According to SCAN, monoclinic TiCu$_2$Al (P2/m) (on the lattice of NiCu2Al) has a theoretical band gap of 0.00 eV. According to GW (G₀W₀@PBE), zincblende gallium phosphide (F$\bar{4}$3m) has a theoretical band gap of 2.19 eV. Experimentally, it has a band gap of 2.24 eV (p-type). At the HSE06@PBE level, rhombohedral AgNCO (R3m) (on the lattice of NaNCO) shows a theoretical band gap of 3.31 eV. At the GGA-PBE level, hexagonal TiAgAl$_2$ (P$\bar{6}$m2) shows a theoretical band gap of 0.00 eV.